Calculated properties

r²SCAN predicts that the F_i defect in cubic Co7Fe (space group Fm-3m) has a F–host binding energy for a single guest atom of -0.81 eV, a ΔV_rel(F_i) of 13.2 Å3 and a change in total magnetic moment of the cell on adding one F atom of 0.99 μB.